Q: What does rVV10 give for PtS₂Se₂Sn (space group #12)?
A: The E_f is -0.39 eV/atom.

Q: What does PW91 give for AsAuCu₂S₄ (space group #111)?
A: The E_f is -0.10 eV/atom.

Task: estimate the DFT (PBEsol) result for BaGa₂Pb₂Zr (space group #38) (remark: doubtful: it includes the strain energy of another functional's geometry).
Answer: E_f -0.26 eV/atom

Q: What does DFT (PBE) give for MgLa4Co (space group F-43m)?
A: The E_f is -0.12 eV/atom.

Task: estimate the DFT (LDA) result for Ba₂O₆ScTa (space group #123).
Answer: E_f -3.54 eV/atom

Q: What does rSCAN give for AlAsIn₃P₃ (space group #156) (remark: doubtful: it includes the strain energy of another functional's geometry)?
A: The E_f is -0.44 eV/atom.

Q: What does DFT (PBE) give for BaO₆PbSn₂ (space group #123) (remark: doubtful: it includes the strain energy of another functional's geometry)?
A: The E_f is -1.74 eV/atom.

Task: estimate the DFT (r2SCAN) result for CaSrTi2O6 (space group Pmm2) (remark: doubtful: it includes the strain energy of another functional's geometry).
Answer: E_f -3.42 eV/atom

Task: estimate the DFT (r2SCAN) result for Ba3HfTi2O9 (space group P4mm).
Answer: E_f -3.48 eV/atom

Q: What does DFT (PBE) give for GeSi₇ (space group #215) (remark: doubtful: it includes the strain energy of another functional's geometry)?
A: The E_f is 0.01 eV/atom.

When GeSe (Pnma) is measured, the formation enthalpy is -50.3 kJ/mol (298.15 K).
Task: estimate the rVV10 result for α-GeSe (space group #62).
Answer: E_f -0.27 eV/atom

Q: What does PBE+U give for Co₂F₇K₂ (space group #5)?
A: The E_f is -2.62 eV/atom.